{"formula": "amorphous InGaZnO4 of low density (5.53 g/cm³)", "case": "O atom (bonded to 3 In; 3.77 Å from the defect) at an O vacancy (charge +2; the missing O was bonded to 2 Ga and 3 Zn; nearest metals Zn at 2.1 Å, Ga at 2.2 Å, Zn at 2.4 Å, Zn at 2.4 Å and Ga at 2.8 Å)", "xc": "r2SCAN", "remark": "such values missed their lab check; a learned potential made the glass; includes a lasting rearrangement of the glass", "quadrupole coupling C_Q of ¹⁷O [MHz]": 4.25, "field-gradient asymmetry η": 0.72}